* SiH4* on Si-terminated TaSi2(10-12) precovered with 11.8 Si*/nm², A = 1.53 nm²: RPBE//rev-vdW-DF2 (remark: the same calculation in rev-vdW-DF2 missed its lab check on clean surfaces; an adsorbed state may be short-lived; the clean surface was searched harder than the layer; it binds differently on the clean surface) adsorption energy difference from the bare surface (positive if weaker) 0.41 eV
* atomic O adsorbed on Si-terminated NbSi2(10-12) precovered with 13.7 Si per nm², 1.53 nm² cell: optB88-vdW//rev-vdW-DF2 (remark: the same calculation in rev-vdW-DF2 missed its lab check on clean surfaces; the surface itself rearranges; the layer has a lower arrangement that the search missed) adsorption energy difference from the bare surface (positive if weaker) 0.20 eV
* N2H4 adsorbed on a Rh(111) slab already carrying 2.5 Me-amd per nm², 1.57 nm² cell, Me-amd: N,N'-dimethylacetamidinate: RPBE//rev-vdW-DF2 (remark: the same calculation in rev-vdW-DF2 missed its lab check on clean surfaces; the clean surface's cell may differ in width) adsorption energy difference from the bare surface (positive if weaker) 0.45 eV
* adsorbed Ti(C6H6)2 on the Si-terminated (111) surface of C54-phase TiSi2 at a N(CH3)2 precoverage of 3.9 nm⁻², A = 1.82 nm²: optB88-vdW//rev-vdW-DF2 (remark: the same calculation in rev-vdW-DF2 missed its lab check on clean surfaces; it binds differently on the clean surface) adsorption energy difference from the bare surface (positive if weaker) 0.44 eV
* BH3 adsorbed on the Ir(211) surface precovered with 14.6 × 10^14 F atoms/cm², A = 1.09 nm²: RPBE//rev-vdW-DF2 (remark: the same calculation in rev-vdW-DF2 missed its lab check on clean surfaces; the layer rearranges into a higher form than its reference, and a lower one may exist; an adsorbed state may be short-lived; the layer has a lower arrangement that the search missed) adsorption energy difference from the bare surface (positive if weaker) 1.23 eV
* I adatom on Ru(0001) with 1.9 1,3-cyclohexadiene molecules per nm² preadsorbed, 1.59 nm² cell, chd: 1,3-cyclohexadiene: r²SCAN+rVV10//rev-vdW-DF2 (remark: the same calculation in rev-vdW-DF2 missed its lab check on clean surfaces; the clean surface's cell may differ in width) adsorption energy difference from the bare surface (positive if weaker) 0.28 eV
* AlH(CH3)2 on Al/Ir-terminated IrAl(110) with 7.8 preadsorbed CH3 per nm², A = 1.02 nm²: rev-vdW-DF2 (remark: this method missed its lab check on clean surfaces; an adsorbed state may be short-lived; a bond is so stretched that an adsorbate may be little more than its pieces; it may split as it lands; it binds differently on the clean surface) adsorption energy difference from the bare surface (positive if weaker) 2.33 eV
* Ni(CO)4 adsorbed on Al/Ni-terminated NiAl(110) precovered with 2.1 C2H5 per nm², 0.94 nm² cell: rev-vdW-DF2 (remark: this method missed its lab check on clean surfaces; an adsorbed state may be short-lived) adsorption energy difference from the bare surface (positive if weaker) 0.04 eV